{"compound": "polar orthorhombic O₂Zr", "system": "substitutional In impurity at the Zr site, sublattice concentration 1/8", "method": "HSE", "remark": "doubtful: it includes the strain energy of another functional's geometry", "ΔE_sub [eV]": 8.82}
{"compound": "intermetallic Ca₃PtPd₂Ni₆", "space_group": "C2/m, no. 12", "system": "substitutional Ag impurity at the Ni site, sublattice concentration 1/18", "method": "GGA-PBEsol", "remark": "doubtful: it relaxed to a cell whose proportions differ from the given one's by over 8%", "ΔE_sub [eV]": 0.16}
{"compound": "lithium radium silver arsenide (LiRaAgAs₂)", "space_group": "I-4m2, no. 119", "system": "substitutional Pb impurity at the As site, sublattice concentration 1/10", "method": "HSE", "ΔE_sub [eV]": 1.22}
{"compound": "Cu6InGa", "space_group": "P-6m2", "system": "Pd substituting for Cu (site 1 of 2), 1 in 36", "method": "r²SCAN", "ΔE_sub [eV]": -0.82}
{"compound": "intermetallic Mg₂YPd₅", "space_group": "I4/mmm, no. 139", "system": "substitutional Cd impurity at the Mg site, sublattice concentration 1/8", "method": "GGA-PBEsol", "ΔE_sub [eV]": 0.54}
{"compound": "NpOs2Si2", "space_group": "I4/mmm", "system": "Cu substituting for Os, 1 in 10", "method": "MACE-MPA-0 (machine-learned potential)", "ΔE_sub [eV]": 0.80}
{"compound": "intermetallic Ba₃Mg₄Zn₄", "space_group": "I-42m, no. 121", "system": "substitutional Sr impurity at the Ba site, sublattice concentration 1/9", "method": "mBEEF", "remark": "doubtful: it includes the strain energy of another functional's geometry", "ΔE_sub [eV]": 0.06}
{"compound": "1T-ZrTe2", "space_group": "P-3m1", "system": "K substituting for Zr, 1 in 9", "method": "r²SCAN", "remark": "doubtful: it includes the strain energy of another functional's geometry", "ΔE_sub [eV]": 3.39}
{"compound": "niobium indium gallium boride (Nb₄InGaB₂)", "space_group": "P-6m2, no. 187", "system": "substitutional Ge impurity at the Ga site, sublattice concentration 1/4", "method": "r²SCAN+SOC", "ΔE_sub [eV]": -0.18}
{"compound": "WMoGeSi3", "space_group": "P4mm", "system": "Sn substituting for Si (next to 4 Ge, 1 Mo, 1 Si and 4 W), 1 in 12", "method": "PET-MAD-S 1.6 (machine-learned potential)", "ΔE_sub [eV]": 1.93}
{"compound": "Al₂GeO₉Ti₂", "space_group": "C2/m, no. 12", "system": "substitutional P impurity at the O site (site 3 of 7), sublattice concentration 1/18", "method": "LDA", "remark": "doubtful: it includes the strain energy of another functional's geometry", "ΔE_sub [eV]": 5.10}
{"compound": "Cu2PSe4", "space_group": "I-42m", "system": "Te substituting for Se, 1 in 20", "method": "BEEF-vdW", "remark": "doubtful: it includes the strain energy of another functional's geometry", "ΔE_sub [eV]": 0.28}
{"compound": "niobium tin sulfide (Nb₃SnS₆)", "space_group": "P6₃22, no. 182", "system": "substitutional Ta impurity at the Nb site (site 2 of 2), sublattice concentration 1/12", "method": "SG4", "remark": "doubtful: it includes the strain energy of another functional's geometry", "ΔE_sub [eV]": 0.13}
{"compound": "AlC₂Zr₃ MAX phase", "space_group": "P6₃/mmc, no. 194", "system": "substitutional Ge impurity at the C site, sublattice concentration 1/12", "method": "r²SCAN", "ΔE_sub [eV]": 2.71}
{"compound": "cubic AsIn", "space_group": "F-43m, no. 216", "system": "substitutional Pt impurity at the In site, sublattice concentration 1/16", "method": "BLYP", "remark": "doubtful: it includes the strain energy of another functional's geometry", "ΔE_sub [eV]": 1.19}
{"compound": "SnSb2Te4", "space_group": "R-3m", "system": "As substituting for Sn, 1 in 4", "method": "optB86b-vdW", "remark": "doubtful: it includes the strain energy of another functional's geometry", "ΔE_sub [eV]": 1.32}
{"compound": "2H-S₂Sn", "space_group": "P-3m1, no. 164", "system": "substitutional Br impurity at the S site, sublattice concentration 1/18", "method": "r²SCAN+D3(BJ)", "ΔE_sub [eV]": 0.22}
{"compound": "intermetallic FePtPd₂Ni₄", "space_group": "Pmmm, no. 47", "system": "substitutional Au impurity at the Ni site (next to 4 Ni, 4 Pd and 4 Pt), sublattice concentration 1/16", "method": "r²SCAN", "ΔE_sub [eV]": 0.32}
{"compound": "Au5Sn", "space_group": "R32", "system": "Pb substituting for Au (next to 9 Au and 3 Sn), 1 in 20", "method": "r²SCAN", "remark": "doubtful", "ΔE_sub [eV]": 0.21}
{"compound": "MnTiF6", "space_group": "Fm-3m", "system": "Cl substituting for F, 1 in 24", "method": "LDA", "remark": "doubtful: it includes the strain energy of another functional's geometry", "ΔE_sub [eV]": 2.49}
{"compound": "zinc sulfide (ZnS)", "space_group": "P3m1, no. 156", "system": "substitutional Na impurity at the Zn site (site 2 of 8), sublattice concentration 1/24", "method": "r²SCAN", "ΔE_sub [eV]": 1.36}
{"compound": "stannite Cu₂S₄SnZn", "system": "substitutional Zr impurity at the Zn site, sublattice concentration 1/4", "method": "r²SCAN", "ΔE_sub [eV]": -0.48}
{"compound": "BaMgPt2In", "space_group": "I-4m2", "system": "Ge substituting for In, 1 in 5", "method": "GGA-PBEsol", "ΔE_sub [eV]": -0.16}
{"compound": "intermetallic SrMg₄Y₃", "space_group": "P4/mmm, no. 123", "system": "substitutional Li impurity at the Mg site, sublattice concentration 1/16", "method": "PET-OMat-S (machine-learned potential)", "ΔE_sub [eV]": 0.41}
{"compound": "intermetallic ZrAuIn", "space_group": "P6₃mc, no. 186", "system": "substitutional W impurity at the Zr site, sublattice concentration 1/12", "method": "HSE", "remark": "doubtful: it includes the strain energy of another functional's geometry", "ΔE_sub [eV]": 3.87}
{"compound": "C11b PdTi₂", "system": "substitutional Ge impurity at the Ti site, sublattice concentration 1/18", "method": "MACE-MPA-0 (machine-learned potential)", "ΔE_sub [eV]": -0.38}
{"compound": "calcium zinc nitride (Ca₂ZnN₂)", "space_group": "I4/mmm, no. 139", "system": "substitutional Ga impurity at the Zn site, sublattice concentration 1/5", "method": "LDA", "remark": "doubtful: it includes the strain energy of another functional's geometry", "ΔE_sub [eV]": 0.24}
{"compound": "intermetallic Mg₅In", "space_group": "C2/m, no. 12", "system": "substitutional Ca impurity at the Mg site (site 3 of 3), sublattice concentration 1/45", "method": "optB88-vdW", "remark": "doubtful: it includes the strain energy of another functional's geometry", "ΔE_sub [eV]": -0.38}
{"compound": "intermetallic Ta₈Pt", "space_group": "Fmmm, no. 69", "system": "substitutional Ti impurity at the Ta site (next to 8 Ta), sublattice concentration 1/32", "method": "PET-OMat-S (machine-learned potential)", "ΔE_sub [eV]": 0.09}
{"compound": "hexagonal GdInO₃", "system": "substitutional Pb impurity at the In site, sublattice concentration 1/6", "method": "SCAN+rVV10", "remark": "doubtful: it includes the strain energy of another functional's geometry", "ΔE_sub [eV]": 2.69}
{"compound": "tantalum silicide (TaSi₂)", "space_group": "P3₂12, no. 153", "system": "substitutional K impurity at the Ta site, sublattice concentration 1/9", "method": "HSE", "ΔE_sub [eV]": 7.36}
{"compound": "PtSe₂Te₂Zr", "space_group": "P3m1, no. 156", "system": "substitutional Bi impurity at the Se site (next to 3 Zr), sublattice concentration 1/8", "method": "HSE06+D3(BJ)", "ΔE_sub [eV]": 2.18}